First-principles data

We ran r²SCAN+rVV10 on triclinic Ag$_{3}$(CO$_{3}$)$_{2}$ (#2) and found that its formation energy is -0.88 eV per atom. When orthorhombic La$_{12}$Co$_{5}$In (#71) is calculated with DFT-r2SCAN, the formation energy is -0.10 eV per atom. We ran DFT-r2SCAN on Rb2Ca2UO6 (C2/m) and found that its formation energy is -2.94 eV per atom. We ran DFT-r2SCAN on monoclinic Sr$_{2}$Fe$_{2}$Si$_{2}$C (#12) and found that its formation energy is -0.23 eV per atom. We ran r²SCAN+rVV10 on CdICl2 (P-1) and found that its formation energy is -1.01 eV per atom. We ran DFT-r2SCAN on monoclinic Ce$_{2}$NiS$_{4}$ (#11) and found that its formation energy is -1.81 eV per atom. We ran DFT-r2SCAN on orthorhombic CsKBeH$_{4}$ (#63) and found that its formation energy is -0.33 eV per atom. When monoclinic BiMnIn$_{2}$Se$_{6}$ (#15) is calculated with r²SCAN+rVV10, the formation energy is -0.57 eV per atom. We ran r²SCAN+rVV10 on Rb3La2PrTe6 (C2/m) and found that its formation energy is -1.72 eV per atom. We ran r²SCAN+rVV10 on orthorhombic MnScInTe$_{3}$ (#62) and found that its formation energy is -0.83 eV per atom. We ran DFT-r2SCAN on monoclinic Hf$_{2}$Ti$_{3}$As$_{2}$ (#12) and found that its formation energy is -0.79 eV per atom. When monoclinic Rb$_{3}$YU$_{2}$Se$_{6}$ (#12) is calculated with r²SCAN+rVV10, the formation energy is -1.75 eV per atom.